According to HSE06 on r2SCAN geometries, an O atom (bonded to 1 In, 1 Ga and 1 Zn; 3.44 Å from the defect) at an O vacancy (charge +2; the missing O was bonded to 2 In and 2 Zn; nearest metals Zn at 2.2 Å, In at 2.3 Å, In at 2.4 Å, Zn at 2.5 Å and Zn at 3.4 Å) in InGaZnO4 with an amorphous structure (remark: such values missed their lab check; a learned potential made the glass) has a ¹⁷O quadrupole coupling C_Q (eQV_zz/h) of 5.76 MHz.